Calculated properties

According to scalar-relativistic Hartree-Fock, a neutral Lu atom interacting with a neutral Ta atom in vacuum (lowest electronic state found, spin-unrestricted) (remark: unlike r2SCAN's) has a net number of unpaired spins at a separation of 0.45 Å of 2, a net number of unpaired spins at a separation of 0.8 Å of 0.00, a net number of unpaired spins at a separation of 1.4 Å of 2, a net number of unpaired spins at a separation of 1.5 Å of 2, a net number of unpaired spins at a separation of 1.6 Å of 2 and a net number of unpaired spins at a separation of 1.8 Å of 6.